{"formula": "Zn(0001) [P63/mmc]/Sr2PdO3(001) [Immm]", "xc": "r2SCAN+rVV10", "remark": "this method failed a lab check: work of separation", "work of separation [J/m²]": 0.712}
{"formula": "SrTa2O6(100) [Pnma]/Si3N4(10-10) [P31c]", "xc": "r2SCAN+rVV10", "work of separation [J/m²]": 3.12, "shortest distance across [Å]": 1.66, "interface dipole [eV]": -2.62}
{"formula": "IrO2(100) [P42/mnm]/BaSrTi2O6(100) [I4mm] [perovskite (110)]", "xc": "r2SCAN+rVV10", "shortest distance across [Å]": 1.97, "interface dipole [eV]": 1.68}
{"formula": "Cu3Al(100) [Pmmn]/Bi4Te3(10-14) [R-3m]", "xc": "r2SCAN+rVV10", "shortest distance across [Å]": 2.61, "interface dipole [eV]": 0.667}